DFT results

We ran r2SCAN+rVV10 on Cl2IIr [#63] and found that its formation energy is -0.47 eV atom⁻¹.

We ran r2SCAN on cubic perovskite CaF3Rb and found that its formation energy is -3.72 eV atom⁻¹.

We ran r2SCAN on Mg3Sn [Pm-3m] and found that its formation energy is -0.14 eV atom⁻¹.

We ran HSE06 on AlAsO4 [#82] and found that its formation energy is -2.09 eV atom⁻¹. Measurements on AlAsO4 (P3121) find a formation enthalpy of -1431.1 kJ/mol (298.15 K).

When ZnC2 [P-3m1] is calculated with LDA, the formation energy is 0.04 eV atom⁻¹.

When C2N2TaTi3 [#166] is calculated with r2SCAN+rVV10, the formation energy is -1.46 eV atom⁻¹.

When Pb3S4Sn [#160] is calculated with r2SCAN, the formation energy is -0.61 eV atom⁻¹.

We ran r2SCAN on KP3S2 [#11] and found that its formation energy is -0.37 eV atom⁻¹.

We ran r2SCAN on Nb4TaTe4 [#87] (no spin) and found that its formation energy is -0.42 eV atom⁻¹.

We ran LDA on LiMo3O8Y [#156] and found that its formation energy is -2.67 eV atom⁻¹.

We ran r2SCAN+rVV10 on YCuCdP2 [P21/m] and found that its formation energy is -0.80 eV atom⁻¹.

When LiBe2B4 [Immm] is calculated with r2SCAN, the formation energy is 0.05 eV atom⁻¹.

We ran r2SCAN+rVV10 on Hg2Sr [#191] and found that its formation energy is -0.57 eV atom⁻¹.

We ran r2SCAN on GaSi3Sr2 [#187] and found that its formation energy is -0.46 eV atom⁻¹.

We ran r2SCAN+rVV10 on In2TeY [#123] and found that its formation energy is -0.73 eV atom⁻¹.

When H4I3In2N [#156] is calculated with rev-vdW-DF2, the formation energy is -0.44 eV atom⁻¹.

We ran r2SCAN+rVV10 on Br12Ca7Hg5O6 [#6] and found that its formation energy is -1.82 eV atom⁻¹.

When Li2O4Te [#91] is calculated with r2SCAN, the formation energy is -1.68 eV atom⁻¹.

We ran r2SCAN on ScZrCo [Fmmm] and found that its formation energy is -0.15 eV atom⁻¹.

When chalcopyrite AlAs2Ga [#122] is calculated with optB86b-vdW, the formation energy is -0.42 eV atom⁻¹.

When F2Sn [#164] is calculated with r2SCAN, the formation energy is -2.19 eV atom⁻¹. In experiments on F2Sn (C2/c), the formation enthalpy is -648.5 kJ/mol (298.15 K).

We ran r2SCAN on ZrCuGa [P-6m2] and found that its formation energy is -0.51 eV atom⁻¹.

When alpha-GaLiO2 is calculated with r2SCAN+rVV10, the formation energy is -2.23 eV atom⁻¹.

When P2Pd2Tb [#164] is calculated with r2SCAN, the formation energy is -1.01 eV atom⁻¹.

We ran r2SCAN on HfRu2Sc [#225] and found that its formation energy is -0.79 eV atom⁻¹.

When BrCoSe [#59] is calculated with r2SCAN+rVV10, the formation energy is -0.40 eV atom⁻¹.

When As2CaSn2 [#166] is calculated with r2SCAN+rVV10, the formation energy is -0.63 eV atom⁻¹.

We ran r2SCAN on B6Ni12Sr [#166] and found that its formation energy is -0.35 eV atom⁻¹.

When In8La2Pd [#123] is calculated with r2SCAN, the formation energy is -0.58 eV atom⁻¹.

We ran PBEsol on Hg4Ti [#229] and found that its formation energy is 0.19 eV atom⁻¹.

When Ca2Cd5Mg4 [#72] is calculated with r2SCAN, the formation energy is -0.19 eV atom⁻¹.

When IrLu2Pd [#225] is calculated with r2SCAN, the formation energy is -1.01 eV atom⁻¹.